DFT results

ZnTe (F-43m), C on Te's site, charge -2, no free-carrier scattering by PBEsol (partly with r²SCAN force constants) + T-matrix and Boltzmann transport (remark: the same calculation in r2SCAN missed its lab check on dopants that give free carriers; the defect's scattering is probably a little low) → defect density required to reduce the lattice thermal conductivity by 10% at 300 K 1.6e+19 per cm³, defect density required to reduce the lattice thermal conductivity by 50% at 300 K 1.9e+20 per cm³
cubic boron nitride, Siᵢ center, q = +2, without phonon-carrier scattering by PBEsol (partly with r²SCAN force constants) + T-matrix and Boltzmann transport (remark: the same calculation in r2SCAN missed its lab check on dopants that give free carriers; the defect's scattering is probably a little low; from a small supercell, whose images affect the defect strongly) → defect density required to reduce the lattice thermal conductivity by 10% at 300 K 1.6e+18 per cm³, defect density required to reduce the lattice thermal conductivity by 50% at 300 K 2.4e+19 per cm³
4H-silicon carbide (P6₃mc), Cl_C center, 4H crystal, h site of the C sublattice, uncharged defect, spin 2S = 1, mean over all directions by HSE06 (partly with r²SCAN force constants) + T-matrix and Boltzmann transport (remark: the same calculation in r2SCAN missed its lab check; leaves out scattering by the defect's spin or reorientation; from a small supercell, whose images affect the defect strongly) → defect density required to reduce the lattice thermal conductivity by 10% at 300 K 4.7e+18 per cm³, defect density required to reduce the lattice thermal conductivity by 50% at 300 K 9.1e+19 per cm³
aluminum nitride, Pd_Al center, q = -3, w/o free-carrier scattering, directional avg. by PBEsol (partly with r²SCAN force constants) + T-matrix and Boltzmann transport (remark: the same calculation in r2SCAN missed its lab check on dopants that give free carriers; the defect's scattering is probably a little low; from a small supercell, whose images affect the defect strongly; rough, as an atom is too loosely held to be harmonic) → defect density required to reduce the lattice thermal conductivity by 10% at 300 K 2.9e+18 per cm³, defect density required to reduce the lattice thermal conductivity by 50% at 300 K 3.7e+19 per cm³